r2SCAN ΔSCF on r2SCAN+rVV10 geometries gives a C atom (in C8H24N4Zr; bonded to 3 H and N; one of 8 alike) of reacted Zr(NMe2)4 (split into C4H12F2N2Zr (with F2 from the slab, with no bond to the surface) and 2 × C2H6N (on Si)) on (2×1)-reconstructed Si(100) surface with each dimer atom capped by one F (areal coverage of 0.85 per square nanometer) (remark: its lab check passed, but had no case like this; other products may be lower) a C 1s BE (vs. E_vac of the adsorbate-free surface, one-point calibration to experiment) of 291.01 eV.
PBEsol ΔSCF on r2SCAN+rVV10 geometries predicts that a C atom (in C10H16, which has no bond to the surface; bonded to H and 3 C) of reacted Sr(C5Me5)2 (split into C10H15Sr (on O) and C10H16 (with H from the slab, with no bond to the surface)) on α-cristobalite SiO2(101) surface with 4.9 single silanol groups per nm² (areal coverage of 0.61 per square nanometer) (remark: its lab check passed, but had no case like this; other products may be lower) has a C 1s BE (vs. E_vac of the adsorbate-free surface, one-point calibration to experiment) of 290.12 eV.
PBEsol ΔSCF on r2SCAN+rVV10 geometries gives a C atom (bonded to 2 H and 2 C; 2.7 Å above the adsorbate-free surface's top heavy atom) of intact adsorbed BuSH on clean (100) facet of the cubic polymorph of TaN (distorted structure) (areal coverage of 0.65 per square nanometer) (remark: its lab check passed, but had no case like this; the thin slab distorts; the surface is metastable, as it has a lower form; the slab is probably too thin, so it may be 0.4 eV off; the hole is probably overscreened in this small cell) a C 1s core-level binding energy relative to E_F (calibrated against one experimental peak) of 285.93 eV.
r2SCAN ΔSCF on r2SCAN+rVV10 geometries gives a C atom (bonded to 3 H and C; one of 3 alike) of intact adsorbed dicobalt hexacarbonyl tert-butylacetylene on clean Ru(0001) (areal coverage of 0.63 per square nanometer) (remark: its lab check passed, but had no case like this; partly dissociated, with a bond stretched by over 18%; a charge-transfer final state, so the main line may lie higher) a C 1s core-level binding energy relative to E_F (calibrated against one experimental peak) of 283.93 eV.
HSE06 ΔSCF on r2SCAN+rVV10 geometries predicts that a C atom (bonded to 3 H and C; one of 3 alike) of intact adsorbed tBuNH2 on HfO2 (amorphous, 6.7 surface OH per nm²) (areal coverage of 0.84 per square nanometer) (remark: its lab check passed, but had no case like this; one small patch, and a learned potential made the glass) has a C 1s BE (vs. E_vac of the adsorbate-free surface, one-point calibration to experiment) of 289.56 eV.
HSE06 ΔSCF on r2SCAN+rVV10 geometries predicts that a C atom (bonded to N and 3 C) of intact adsorbed Ta(NtBu)(NEt2)3 on amorphous Al2O3 with 7.2 OH per nm² (coverage 0.45 per nm²) (remark: its lab check passed, but had no case like this; one small patch, and a learned potential made the glass; the surface is metastable, as it has a lower form; at best metastable, as a reacted form is lower) has a C 1s BE (vs. E_vac of the adsorbate-free surface, one-point calibration to experiment) of 290.39 eV.
RPBE ΔSCF on r2SCAN+rVV10 geometries gives a C atom (bonded to 3 H and C; C-C 1.52 Å; one of 2 alike) of intact adsorbed Ti(OiPr)4 on clean Cu(111) (areal coverage of 0.67 per square nanometer) (remark: its lab check passed, but had no case like this; the hole is probably overscreened in this small cell; a charge-transfer final state, so the main line may lie higher) a C 1s core-level binding energy relative to E_F (calibrated against one experimental peak) of 286.34 eV.